Cu1 La1 Se2 (P21/c, #14), Sb-on-Se substitution (SbSe) (3-fold site), 1 of 16 replaced
functional: vdW-DF3-opt2
remark: doubtful: it includes the strain energy of another functional's geometry
ΔE_sub: 2.0 eV

O1 V1 (P4/nmm, #129), (100) face, film 12.6 angstroms in thickness
functional: HISS
DOS near EF (about ±0.2 eV): 0.184 states/eV per atom

L11 PtCu (R-3m), Ag substituting for Pt, 1 in 16
functional: r2SCAN+SOC
remark: doubtful: it includes the strain energy of another functional's geometry
ΔE_sub: 0.8 eV

H1 Li3 O4 Te1 (P21/m, #11), neutral vacancy on the Te sublattice (VTe), supercell size: 36 atoms
functional: mBEEF
net magnetic moment of the simulation cell (spin only): 2 μB
largest on-site spin moment: 0.766 μB

Al1 Co1 Rh1 Ru1 (P3m1, #156)
functional: PET-OMat-S (machine-learned potential)
Hill-averaged shear modulus GH: 96.33 GPa
E_Hill: 247.6 GPa
elastic stiffness c11: 313.5 GPa
elastic stiffness c12: 117.9 GPa
elastic stiffness c13: 123.5 GPa
elastic stiffness c33: 377.6 GPa

Cd2 Th1 (P6/mmm, #191), (10-11) face, film 10.6 angstroms in thickness
functional: mBEEF
work function: 3.7 eV

ordered Mg2Sn0.5Ge0.5O4 (F-43m, #216)
functional: PBEsol+D3(BJ)
remark: doubtful: it includes the strain energy of another functional's geometry
E_form: -2.4 eV/atom

Cl2 H1 La1 (R3m, #160)
functional: rVV10
bulk modulus B0: 30 GPa